First-principles data

Q: What does DFT (PBEsol) give for the (110) surface of ZrTiPd2 (P4/mmm) (13.0 Å film)?
A: The surface formation energy is 1.7 J m⁻².

Task: estimate the DFT (PBEsol) result for a (100)-oriented surface of orthorhombic AuSn (Pnma) (4.3 Å thick).
Answer: surface formation energy 0.7 J m⁻²

Task: estimate the MACE-MPA-0 (machine-learned potential) result for a (100)-oriented surface of tetragonal LaO2TeY (I4mm) (8.0 Å thick).
Answer: surface formation energy 0.7 J m⁻²

Q: What does DFT-LDA give for the (010) surface of Mg2SSe (Pmmn) (10.6 Å film) (remark: doubtful: it includes the strain energy of another functional's geometry)?
A: The surface formation energy is 0.6 J m⁻².